DFT results

formula, space group, case, theory, result
CuAuIn4, P4/mmm, -, PBEsol, "resistivity times mean free path, ρλ (along c) 11.03 10⁻¹⁶ Ω m²"
WNbSiN, Pmm2, -, optB88-vdW, density of states within about 0.2 eV of the Fermi level 0.410 states/eV per atom; mean Fermi velocity 4.444 10⁵ m/s
ScGaAl₂N₄, "Cmmm, orthorhombic", +1.5% uniaxial strain along [100], HSE06, longest distance from Al to its first shell of neighbours 2.127 Å; mean transverse strain -0.308 %
PdSi2, Fm-3m, -, PET-OMAD-S (machine-learned potential), volume 15.9 Å³/atom